First-principles data

When akimotoite (MgSiO3) in R-3 is calculated with HSE06, the calculated band gap is 8.2 eV. Experiment gives MgSiO3 (enstatite, Pbca) a band gap of 8.8 eV (300 K, normal-incidence specular reflectance).
We ran r²SCAN on LiSm2YTe5 in Cmc2_1 (remark: 4f levels left out) and found that its calculated band gap is 0.0 eV.
When Cs2GeSi in C2/c is calculated with HSE06, the calculated band gap is 2.0 eV.
When SrSn2Se5 in P6_3/mcm is calculated with r²SCAN, the calculated band gap is 0.0 eV.
When SrLa2Re4O12 in Pm is calculated with HSE06, the calculated band gap is 2.3 eV.
When ZnGe(NH3)2(S4)S2 in I212121 is calculated with HSE06, the calculated band gap is 3.8 eV.
We ran HSE06 on NaScGaZr2N5 in P3m1 and found that its calculated band gap is 1.9 eV.
When FrK2As in P6_3cm is calculated with HSE06, the calculated band gap is 0.3 eV.
When MoMn7As6 in C2/m is calculated with r2SCAN+rVV10, the calculated band gap is 0.0 eV.
We ran r2SCAN+rVV10 on MgCN2 in R-3m (no spin) and found that its calculated band gap is 4.2 eV.
We ran r2SCAN+rVV10 on CuCoAuSe3 in R3m and found that its calculated band gap is 0.0 eV.
When NiZrWN4 in I4/mcm is calculated with r²SCAN, the calculated band gap is 1.0 eV.
When SrPb3OSe3 in P4/mmm is calculated with r2SCAN+rVV10, the calculated band gap is 0.0 eV.
When AgMn2InTe4 in I-42m is calculated with r2SCAN+rVV10, the calculated band gap is 1.5 eV.
When Cs7(CN)Br6 in R3 is calculated with HSE06, the calculated band gap is 5.8 eV.
When In2Se3 in Cm is calculated with HSE06, the calculated band gap is 1.2 eV. In the lab, In2Se3 (phase not stated) shows a band gap of 1.25 eV (298 K).
We ran HSE06 on RhOF in Pnma and found that its calculated band gap is 2.7 eV.
When Te2S3 in P3221 is calculated with r²SCAN, the calculated band gap is 1.5 eV.
We ran r²SCAN on Ba3MoN3 in P6_3/m and found that its calculated band gap is 0.0 eV.
When Zn2V2O7 in P-1 is calculated with r²SCAN, the calculated band gap is 3.1 eV.
We ran HSE06 on SiS in C2/c and found that its calculated band gap is 1.7 eV.
When Cs2BaI4 in I-42d is calculated with HSE06, the calculated band gap is 4.6 eV.
We ran PBEsol on Ti5Co6Ni2Cu2In5 in I-4m2 and found that its calculated band gap is 0.0 eV.
When Ba6Si2OS in C2/m is calculated with HSE06, the calculated band gap is 0.0 eV.